r²SCAN+rVV10 predicts that the reaction N-H* + MoO2Cl2 → N-MoO2Cl* + HCl at a full inhibitor layer of CF3COOH (bound by CF3COOH + NH2* → C2O2F3* + NH3; 3.4 per nm²), less one molecule per cell, on a-Si3N4 surface bearing 4.3 NH2 groups and 4.3 NH groups per nm² (1.16 nm² cell) (remark: one patch of a glass that a learned potential made; the slab has a lower form) has a Bader charge of the reacting N atom at the transition state of -1.64 e, a Bader charge of the reacting H atom at the transition state of 0.41 e, a Bader charge of the reacting Mo atom at the transition state of 2.53 e and a Bader charge of the reacting Cl atom at the transition state of -0.51 e.